DFT results

HSE06 gives Li substituting for Al in Ti2AlN [P63/mmc] (1 in 8) a density of states within about 0.4 eV of the Fermi level of 0.345 states/eV per atom. r²SCAN predicts that pyrochlore In2Ir2O7 has a density of states within about 0.4 eV of the Fermi level of 0.607 states/eV per atom, a shear modulus (Hill average) of 93.95 GPa, a Young's modulus (Hill average) of 246.1 GPa, an elastic constant C11 of 356.0 GPa, an elastic constant C12 of 145.1 GPa and an elastic constant C44 of 86.98 GPa. BLYP gives MgLaSn2 [I-42m] a density of states within about 0.4 eV of the Fermi level of 0.334 states/eV per atom. rev-vdW-DF2 gives Sn incorporated on the Ge sublattice in scandium germanide (Sc4Ge3) [I-43d] (dopant: Sn, 8.33%) a density of states within about 0.4 eV of the Fermi level of 0.550 states/eV per atom. HSE06 predicts that a neutral Ga antisite on the Pd site in Ca-Pt-Pd-Ga compound CaPtPdGa2 [P4/nmm] (cell size N_atoms = 30) has a density of states within about 0.4 eV of the Fermi level of 0.395 states/eV per atom. HLE17 gives Pb substituting for Ti in C54 TiSi2 [Fddd] (1 in 12) a density of states within about 0.4 eV of the Fermi level of 0.431 states/eV per atom. r²SCAN predicts that a neutral Nb vacancy defect in Nb-Ni-Ga compound Nb4NiGa [P4/mcc] (cell size N_atoms = 24) has a density of states within about 0.4 eV of the Fermi level of 0.864 states/eV per atom. PBEsol predicts that the Ti-Sn compound Ti5Sn4 [P63/mcm] has a density of states within about 0.4 eV of the Fermi level of 0.767 states/eV per atom.